Simulation summary

| Compound | Space group | Method | Result |
|---|---|---|---|
| YZnSi | P63/mmc | r2SCAN meta-GGA | DOS(E$_F$) 0.44 per eV per atom |
| C12H19N3O5 | C2 | r2SCAN+rVV10 | E$_f$ -0.4 eV/atom |
| garnet-type Ge$_3$In$_2$O$_{12}$Sr$_3$ | - | r2SCAN meta-GGA | electron DOS mass m$_{de}$ 0.34 mₑ; effective density of states at the conduction band edge at 300 K 4.9e+18 cm^-3; splitting between the lowest and second-lowest conduction bands 2.09 eV; effective mass of a hole (m*$_h$) 12 mₑ; hole DOS mass m$_{dh}$ 23 mₑ; N$_V$ (300 K) 2.7e+21 cm^-3 |
| hexagonal C$_2$SnTi$_4$Zn | P$\bar{6}$m2, hexagonal | r2SCAN meta-GGA | E$_f$ -0.7 eV/atom |
| tetragonal Ba$_2$Nb$_3$O$_{10}$Rb | P4/mmm, tetragonal | r2SCAN shifted to the HSE06 gap | RI at 589 nm (polarization ⊥ c) 2.12; index of refraction for c-polarized light (589 nm) 2.13 |
| monoclinic O$_9$Pu$_2$Rb$_3$Sr | Cm, monoclinic | r2SCAN meta-GGA | VB1–VB2 splitting in the spin channel of the VBM 0.83 eV |
| Sc2CoGaC | P4/mmm | r2SCAN meta-GGA | magnitude of the Co quadrupole coupling constant 114 MHz; highest ν$_{NQR}$(Co) 24.4 MHz; EFG V$_{zz}$ (Ga) -3.74 ×10²¹ V/m²; EFG asymmetry parameter η at the Ga site 0.74; magnitude of the Ga quadrupole coupling constant 15.5 MHz; highest ν$_{NQR}$(Ga) 8.40 MHz |
| monoclinic Am$_8$O$_8$Sb$_3$ | C2/m, monoclinic | r2SCAN meta-GGA | DOS(E$_F$) 0.79 per eV per atom |
| CsFeO4 | Pnma | r2SCAN+U shifted to the HSE06 gap | a-axis refractive index at 589 nm 1.46; index of refraction along b at a wavelength of 589 nm 1.13; index of refraction for c-polarized light (589 nm) 1.51 |
| monoclinic Fe$_4$Pd$_5$Pt$_2$ | C2/m, monoclinic | r2SCAN meta-GGA | ρλ along the worst axis 16.1 ×10⁻¹⁶ Ω m²; degree of transport spin polarisation 58 % |
| tetragonal ordered SrPd$_2$As$_{0.5}$P$_{1.5}$ | P$\bar{4}$m2, tetragonal | r2SCAN meta-GGA | DOS(E$_F$) 0.48 per eV per atom |
| monoclinic CrMnO$_5$Y | P2$_1$/c, monoclinic | r2SCAN+U | net spin moment 0.8 μ_B/atom |